Simulation summary

Calculations on PtNiCoSi3 (Pm) with rSCAN (remark: doubtful: it includes the strain energy of another functional's geometry) yield a formation energy referenced to the P21/m phases of CoNi2Si3 and CoPt2Si3 of 10.90 meV/atom.